First-principles data

RPBE//rev-vdW-DF2 predicts that the reaction RhCl(PF3)2* + H* → Rh(PF3)2* + HCl* on Rh(111) precovered with 5.1 H per nm² (1.57 nm² cell) (remark: it may split as it lands; the barrier may be too low, as DFT didn't follow the whole path; DFT didn't follow the whole path) has an E_act vs. separately adsorbed reactants of 0.79 eV.
r2SCAN+rVV10//rev-vdW-DF2 predicts that the reaction of adsorbed CH3OH with adsorbed O to give adsorbed CH3O and adsorbed OH on Ru(10-15) pre-covered with 8.9 O atoms per nm² (lateral cell area: 1.35 nm²) (remark: the same calculation in rev-vdW-DF2 missed its lab check on clean surfaces' barriers; the layer rearranges into a higher form than its reference, and a lower one may exist; the search may have missed a lower arrangement of the layer; a lower minimum lies just before the saddle) has an E_act vs. separately adsorbed reactants of 0.05 eV.
optB88-vdW//rev-vdW-DF2 predicts that the reaction Mo(C6H6)2* + O* → Mo(C6H6)* + cyclo[CH(O)CHCHCHCHCH]* on Mo(110) precovered with 4.6 O per nm² (lateral cell area: 1.75 nm²) (remark: the same calculation in rev-vdW-DF2 missed its lab check on clean surfaces' barriers; the path may rise further; only an estimate, as no saddle converged) has an E_act vs. separately adsorbed reactants of 1.31 eV.
RPBE//rev-vdW-DF2 predicts that the surface step MoO2Br2* + Si* → MoO2Br* + SiBr* on the Si-terminated tetragonal MoSi2(112) surface carrying 16.9 preadsorbed Si per nm² (lateral cell area: 1.24 nm²) (remark: the surface itself rearranges; the layer rearranges into a lower form than its reference; the layer has a lower arrangement that the search missed) has an E_act vs. separately adsorbed reactants of 0.54 eV.